DFT results

- K2SnGeTe4 in Fmm2: TPSSh calculated VBM–CBM gap 0.9 eV
- AuCu5Sn2 intermetallic in I4/mmm: HSE06 hybrid DFT (remark: doubtful: it includes the strain energy of another functional's geometry) E_f 0.0 eV atom⁻¹
- Cd3Se2Te in Imm2: HSE06 hybrid DFT E_f -0.7 eV atom⁻¹
- Ta3N5 in Cmcm, +1.5% biaxial strain in the (010) plane: HISS+SOC calculated VBM–CBM gap 2.7 eV